{"formula": "B2 InRh", "case": "Ni substituting for Rh (Ni_Rh), 25% Ni doping", "xc": "HSE12s", "DOS within ~0.4 eV of EF [states/eV per atom]": 0.451}
{"formula": "HfP₂S₆", "sg": "Fdd2, orthorhombic", "case": "Te substituting for P (Te_P), 1 out of 8", "xc": "DFT (PBEsol)", "net μ_spin per cell [μB]": 1, "maximum atom-resolved spin moment [μB]": 0.149}
{"formula": "ordered Sr₀.₅Ca₀.₅TiO₃(100)", "sg": "I-42m, tetragonal", "case": "10.8 Å thick film", "xc": "TPSS", "computed minimum direct band gap [eV]": 2.667}
{"formula": "Zr2S3", "sg": "R-3", "xc": "vdW-DF3-opt1", "DOS within ~0.4 eV of EF [states/eV per atom]": 0.461}
{"formula": "TiPtAuCu", "sg": "I-4m2", "case": "(100) surface, 9.7 Å film", "xc": "MGGAC", "DOS within ~0.2 eV of EF [states/eV per atom]": 0.742}
{"formula": "ordered In₀.₁₂₅Ga₀.₅Al₀.₃₇₅Sb", "sg": "Cm, monoclinic", "case": "As substituting for Sb (As_Sb) (site 2 of 8), 1 out of 24", "xc": "rev-vdW-DF2", "remark": "doubtful: it includes the strain energy of another functional's geometry", "substitution energy E_sub [eV]": -0.4}
{"formula": "As₂C₂HfTa₃(11-20)", "sg": "P3m1, trigonal", "case": "8.3 Å thick film", "xc": "HSE06 hybrid DFT", "remark": "doubtful: it includes the strain energy of another functional's geometry", "E_surf [J/m2]": 2.5}
{"formula": "AgCu₂La₈(110)", "sg": "C2/m, monoclinic", "case": "14.9 Å thick film", "xc": "N12", "work function [eV]": 2.4}
{"formula": "BNi₆Sc₂(111)", "sg": "Fm-3m, cubic", "case": "4.3 Å thick film", "xc": "r2SCAN meta-GGA", "DOS within ~0.2 eV of EF [states/eV per atom]": 0.417}
{"formula": "Nb₃Si₂(101)", "sg": "P4/mbm, tetragonal", "case": "9.3 Å thick film", "xc": "HSE06 hybrid DFT", "work function [eV]": 3.8}
{"formula": "BrH₂Lu", "sg": "R-3m, rhombohedral", "xc": "BEEF-vdW", "remark": "doubtful", "me* [mₑ]": 0.69}
{"formula": "Nb₂Ta₄W", "sg": "Cm, monoclinic", "xc": "PET-MAD-S 1.6 (machine-learned potential)", "Voigt–Reuss–Hill shear modulus [GPa]": 35.95, "Hill Young's modulus EH [GPa]": 99.15, "highest Γ-point phonon frequency of the simulation cell [cm^-1]": 170.4, "energy relative to the composition-weighted average of WNb₆ and WTa₆ in their C2/m forms [meV atom⁻¹]": -2.674, "Voigt-Reuss-Hill Poisson ratio ν_VRH": 0.379, "longitudinal wave velocity of the polycrystalline aggregate [km/s]": 3.557}
{"formula": "LuAgTe2", "sg": "P-421m", "case": "(100) surface, 13.7 Å film", "xc": "HISS", "ionisation energy [eV]": 6.2}
{"formula": "At₂Cl₂Cs₂Sn", "sg": "I4/mmm, tetragonal", "xc": "r2SCAN meta-GGA", "computed largest spacing between adjacent energy levels near the Fermi level [eV]": 1.749, "computed electronic gap between occupied and empty levels [eV]": 1.749}
{"formula": "MnNb₈", "sg": "I4/mmm, tetragonal", "case": "neutral Nb vacancy (V_Nb) (14-fold site), 27-atom supercell, Mn-rich conditions", "xc": "HSE06 hybrid DFT", "remark": "doubtful: it includes the strain energy of another functional's geometry", "formation energy E_f [eV]": 3.8}
{"formula": "LaRuRhAs2", "sg": "I-4m2", "case": "neutral Rh vacancy, 25-atom cell, from the pure elements", "xc": "HSE06 hybrid DFT", "remark": "doubtful: it includes the strain energy of another functional's geometry", "formation energy E_f [eV]": 1.5}
{"formula": "Al₃Ga₄Sb₇", "sg": "R3, rhombohedral", "case": "Zn substituting for Ga (Zn_Ga) (site 2 of 2), 1 out of 8", "xc": "HSE06 hybrid DFT", "computed largest spacing between adjacent energy levels near the Fermi level [eV]": 1.235, "computed electronic gap between occupied and empty levels [eV]": 0.000}
{"formula": "LaCoN3", "sg": "C2/m", "case": "neutral N vacancy (site 1 of 3), 30-atom cell, from the pure elements", "xc": "r²SCAN+rVV10", "remark": "doubtful: it includes the strain energy of another functional's geometry", "formation energy E_f [eV]": 2.0}
{"formula": "Ti2NbSi2", "sg": "P4/mbm", "xc": "optB88-vdW", "mean atomic volume [Å^3/atom]": 16}
{"formula": "CaMg₅Sc₄", "sg": "P4/mmm, tetragonal", "case": "Lu substituting for Sc (Lu_Sc) (next to 8 Mg and 6 Sc), 1 out of 16", "xc": "HSE06 hybrid DFT", "substitution energy E_sub [eV]": 0.0}
{"formula": "L10 IrNb", "case": "Cd substituting for Nb (Cd_Nb), 1 out of 16", "xc": "DFT (PBEsol)", "DOS within ~0.4 eV of EF [states/eV per atom]": 0.803}
{"formula": "Ag₂MgS₄Si(100)", "sg": "I-42m, tetragonal", "case": "5.5 Å thick film", "xc": "HSEsol", "ionisation energy [eV]": 6.5}
{"formula": "Nb₅Ta₈(100)", "sg": "P-1, triclinic", "case": "5.2 Å thick film", "xc": "DFT (PBEsol)", "E_surf [J/m2]": 2.8}
{"formula": "Lu5Rh3", "sg": "P63/mcm", "case": "neutral Lu vacancy (3-fold site), 32-atom cell, Rh-rich", "xc": "MACE-MPA-0 (machine-learned potential)", "formation energy E_f [eV]": 1.2}
{"formula": "In3AlAs4", "sg": "P3m1", "case": "(11-20) surface, 8.4 Å film", "xc": "optPBE-vdW", "E_vac − E_CBM [eV]": 4.2}
{"formula": "Ga2Al2NP3", "sg": "R3m", "case": "neutral P-on-N antisite, 32-atom cell", "xc": "HSE06 hybrid DFT", "computed largest spacing between adjacent energy levels near the Fermi level [eV]": 0.449, "computed electronic gap between occupied and empty levels [eV]": 0.449}
{"formula": "Al₅Mn₂Y", "sg": "I4/mmm, tetragonal", "case": "neutral Mn vacancy (V_Mn), relative to the pure elements, supercell of 32 atoms", "xc": "MACE-MPA-0 (machine-learned potential)", "formation energy E_f [eV]": 0.9}
{"formula": "CSiTi₃(001)", "sg": "Pnma, orthorhombic", "case": "17.6 Å thick film", "xc": "DFT (PBEsol)", "DOS within ~0.2 eV of EF [states/eV per atom]": 0.769}
{"formula": "AlBiTe₃(001)", "sg": "P2₁/m, monoclinic", "case": "21.4 Å thick film", "xc": "DFT-LDA", "ionisation energy [eV]": 4.3}
{"formula": "Hg₄Mg₈S₇Se₄Te", "sg": "P3m1, trigonal", "xc": "DFT (PBEsol)", "ΔHf [eV per atom]": -0.9}
{"formula": "B2 ScIr", "sg": "Pm-3m", "case": "neutral Ir vacancy, 32-atom cell", "xc": "r2SCAN meta-GGA", "remark": "doubtful: the moment doesn't fit the electron count, so bands are partly filled on this k-mesh", "net μ_spin per cell [μB]": 1.374, "maximum atom-resolved spin moment [μB]": 0.054}
{"formula": "NiO₄W", "sg": "C2/m, monoclinic", "case": "Ga substituting for Ni (Ga_Ni) (site 2 of 2), 1 out of 4", "xc": "r2SCAN meta-GGA", "substitution energy E_sub [eV]": -0.2}